Calculated properties

According to GGA-PBEsol, a (100)-oriented film of YbCu2Si2 (about 8 Å thick, with Ag for the outermost Cu) has a mean nearest-neighbour distance of 2.459 angstrom, a vertical height h between the lowest and highest atoms of 6.286 angstrom and a first-neighbor distance from a substitutional site to the film's host atoms of 2.400 angstrom. At the r²SCAN level, the (110) surface of RuPt (space group P4/nmm) (3.8 Å film) shows a mean nearest-neighbour distance of 2.509 angstrom, a geometric slab thickness excluding atomic radii of 1.977 angstrom and a minimum distance between any two atoms of 2.429 angstrom. At the GGA-PBEsol level, a (001)-oriented film of ordered Ba0.5Sr0.5 (about 10 Å thick, with Eu for the outermost Sr) shows a mean nearest-neighbour distance of 4.093 angstrom, a vertical height h between the lowest and highest atoms of 7.388 angstrom and a first-neighbor distance from a substitutional site to the film's host atoms of 4.055 angstrom. According to r²SCAN, the (11-20) face of CaHgSn (space group P6_3mc) (9.6 Å film) has a mean nearest-neighbour distance of 2.930 angstrom, a geometric slab thickness excluding atomic radii of 7.778 angstrom and a minimum distance between any two atoms of 2.807 angstrom. According to r2SCAN+D3(BJ), a 2D form of TaSeTe (space group P3m1) (2 layers) has a mean nearest-neighbour distance of 2.660 angstrom, a vertical height h between the lowest and highest atoms of 10.06 angstrom and an avg. interlayer spacing of 6.633 angstrom. At the r²SCAN level, the (1 0 0) face of Ca4FeO5 (space group I4/m) (7.3 Å film) shows a mean nearest-neighbour distance of 2.175 angstrom, a geometric slab thickness excluding atomic radii of 6.926 angstrom and a minimum distance between any two atoms of 2.060 angstrom. At the GGA-PBEsol level, a (0001)-oriented film of Pt3Zn2 (about 11 Å thick ({111} on the underlying cubic axes), with Ni for the outermost Pt) shows a mean nearest-neighbour distance of 2.457 angstrom, a vertical height h between the lowest and highest atoms of 7.771 angstrom and a first-neighbor distance from a substitutional site to the film's host atoms of 2.409 angstrom. According to r²SCAN, the (1 1 0) face of Au4Si (space group I-42m) (12.0 Å film) has a mean nearest-neighbour distance of 2.456 angstrom, a geometric slab thickness excluding atomic radii of 10.90 angstrom and a minimum distance between any two atoms of 2.396 angstrom. According to GGA-PBEsol, a (110)-oriented film of Ta3Cr (about 9 Å thick, with Mo for the outermost Cr) has a mean nearest-neighbour distance of 2.684 angstrom, a vertical height h between the lowest and highest atoms of 6.655 angstrom and a first-neighbor distance from a substitutional site to the film's host atoms of 2.673 angstrom. At the r²SCAN level, the (1 1 0) face of YScPd2 (space group P4/mmm) (4.7 Å film) shows a mean nearest-neighbour distance of 2.692 angstrom, a geometric slab thickness excluding atomic radii of 2.592 angstrom and a minimum distance between any two atoms of 2.633 angstrom. At the GGA-PBEsol level, the (1 0 0) face of Co3Ag2Cu2 (space group I4mm) (5.3 Å film) shows a mean nearest-neighbour distance of 2.404 angstrom, a geometric slab thickness excluding atomic radii of 4.505 angstrom and a minimum distance between any two atoms of 2.161 angstrom. According to r²SCAN, the (11-20) face of LaPd2Ga (space group R-3m) (8.8 Å film) has a mean nearest-neighbour distance of 2.677 angstrom, a geometric slab thickness excluding atomic radii of 6.488 angstrom and a minimum distance between any two atoms of 2.546 angstrom. At the r²SCAN level, the (0 1 0) face of Hf2CoSi2 (space group C2/m) (5.8 Å film) shows a mean nearest-neighbour distance of 2.414 angstrom, a geometric slab thickness excluding atomic radii of 4.128 angstrom and a minimum distance between any two atoms of 2.127 angstrom. According to r2SCAN+rVV10, a sheet of Ag2TcI6 (space group R-3) (2 layers) has a mean nearest-neighbour distance of 2.759 angstrom, a vertical height h between the lowest and highest atoms of 9.289 angstrom and an avg. interlayer spacing of 6.164 angstrom. At the r²SCAN level, the (1 0 0) face of Ta3Pd (space group Cmmm) (5.2 Å film) shows a mean nearest-neighbour distance of 2.678 angstrom, a geometric slab thickness excluding atomic radii of 3.618 angstrom and a minimum distance between any two atoms of 2.649 angstrom. At the r²SCAN level, the (0 1 0) face of SrWGaO5 (space group C2/c) (9.1 Å film) shows a mean nearest-neighbour distance of 1.928 angstrom, a geometric slab thickness excluding atomic radii of 8.363 angstrom and a minimum distance between any two atoms of 1.768 angstrom. At the GGA-PBEsol level, the (1 0 0) face of YFePdSi2 (space group I-4m2) (5.9 Å film) (remark: doubtful) shows a mean nearest-neighbour distance of 2.454 angstrom, a geometric slab thickness excluding atomic radii of 4.287 angstrom and a minimum distance between any two atoms of 2.295 angstrom. At the r²SCAN level, the (10-10) face of BaIrGa2 (space group R-3m) (12.3 Å film) shows a mean nearest-neighbour distance of 2.693 angstrom, a geometric slab thickness excluding atomic radii of 11.33 angstrom and a minimum distance between any two atoms of 2.352 angstrom. At the r²SCAN level, the (0 0 1) face of Ba2P (space group Fd-3m) (13.1 Å film) shows a mean nearest-neighbour distance of 3.149 angstrom, a geometric slab thickness excluding atomic radii of 10.27 angstrom and a minimum distance between any two atoms of 3.094 angstrom. At the HSE level, the (100) surface of CdZn4S5 (space group Imm2) (7.7 Å film) shows a mean nearest-neighbour distance of 2.309 angstrom, a geometric slab thickness excluding atomic radii of 6.226 angstrom and a minimum distance between any two atoms of 2.267 angstrom. At the HSE level, the (0 1 0) face of Cd3S2Te (space group Imm2) (12.8 Å film) shows a mean nearest-neighbour distance of 2.557 angstrom, a geometric slab thickness excluding atomic radii of 11.11 angstrom and a minimum distance between any two atoms of 2.479 angstrom. According to r²SCAN, the (1 0 0) face of SrAu2ZnSn (space group I-4m2) (8.8 Å film) has a mean nearest-neighbour distance of 2.774 angstrom, a geometric slab thickness excluding atomic radii of 7.230 angstrom and a minimum distance between any two atoms of 2.574 angstrom. According to r²SCAN, the (110) surface of MgRuIrGe (space group F-43m) (6.4 Å film) has a mean nearest-neighbour distance of 2.562 angstrom, a geometric slab thickness excluding atomic radii of 4.978 angstrom and a minimum distance between any two atoms of 2.496 angstrom. At the GGA-PBEsol level, the (110) surface of CdHg2Te3 (space group F222) (7.5 Å film) shows a mean nearest-neighbour distance of 2.786 angstrom, a geometric slab thickness excluding atomic radii of 6.087 angstrom and a minimum distance between any two atoms of 2.668 angstrom.